{"compound": "rhombohedral ordered Hg0.4Zn0.6S", "space_group": "R3m", "method": "DFT-PBEsol", "lowest optical phonon at the zone centre (negative if imaginary) [cm⁻¹]": 20.71, "lattice thermal conductivity across the c axis at 300 K [W/(m K)]": 2.058, "mean lattice thermal conductivity at 300 K with a single isotope of each element [W/(m K)]": 1.562}
{"compound": "tetragonal intermetallic MoIr5Al4", "space_group": "P4/mmm", "method": "BEEF-vdW", "volume [Å³ per atom]": 14.0}
{"compound": "orthorhombic O4SeTe", "space_group": "Ima2", "method": "DFT-HSE06", "density [g/cm³]": 4.624, "mean distance to the nearest neighbour [Å]": 1.758, "lattice constant a [Å]": 6.736, "lattice constant b [Å]": 12.70, "mean distance from Se to its 3 nearest neighbours [Å]": 1.700, "experiment": "O4SeTe (Cc): density 4.927 g/cm³ (X-ray diffraction)"}
{"compound": "monoclinic ordered Ba1.5Sr0.5ZnAsSb", "space_group": "Pm", "method": "MACE-MPA-0 (machine-learned potential)", "shear modulus (Hill average) [GPa]": 9.18, "Young's modulus (Hill average) [GPa]": 24.09, "highest zone-centre vibration of the computed cell [cm⁻¹]": 237.6, "energy of mixing from Ba2ZnAsSb and Sr2ZnAsSb in the P21/m structure [meV/atom]": 6.564, "Poisson's ratio (Hill average)": 0.313, "longitudinal speed of sound in a polycrystal [km/s]": 2.632}
{"compound": "brownmillerite Ba2In2O5", "system": "under uniaxial strain of +2.4% in the [100] direction, other dimensions fixed", "method": "DFT-PBEsol", "remark": "doubtful", "mean electronic relative permittivity": 4.714, "long-wavelength refractive index (mean over directions)": 2.171}
{"compound": "hexagonal CaMoN2 (calcium molybdenum nitride)", "space_group": "P6_3/mmc", "method": "optPBE-vdW", "remark": "without LO-TO splitting", "highest zone-center phonon frequency [cm⁻¹]": 742}
{"compound": "monoclinic ordered Zr0.5Ti0.5S2Br2", "space_group": "C2", "method": "HSE06+D3", "density [g/cm³]": 3.749, "mean distance to the nearest neighbour [Å]": 2.368, "lattice constant a [Å]": 6.670, "lattice constant b [Å]": 11.76, "lattice constant c [Å]": 7.127, "β of the conventional cell [°]": 111.6}
{"compound": "stannite CdCu2GeTe4", "system": "at p = 1.5 GPa", "method": "DFT-HSE06", "calculated smallest direct gap [eV]": 0.834}